First-principles data

* gas-phase dissociation ZnCl2(C2H4)⁺ (in loosely held pieces) → ZnCl(C2H4) + Cl⁺: ωB97M-V//ωB97X-D3(BJ) (remark: not checked against measurements; DFT may falsely share the charge between the ion's pieces) 0 K dissociation energy 7.42 eV
* the gas-phase dissociation SnH3(OiPr)⁻ → SnH2(OiPr)⁻ + H: ωB97M-V//ωB97X-D3(BJ) (remark: not checked against measurements) 0 K dissociation energy 0.93 eV
* the gas-phase dissociation SiH2FI⁺ → SiH2F⁺ + I: ωB97M-V//ωB97X-D3(BJ) (remark: not checked against measurements) 0 K dissociation energy 1.54 eV
* Si(NCO)3⁻(g) → Si(NCO)2⁻(g) + NCO(g): ωB97M-V//ωB97X-D3(BJ) (remark: not checked against measurements) 0 K dissociation energy 4.91 eV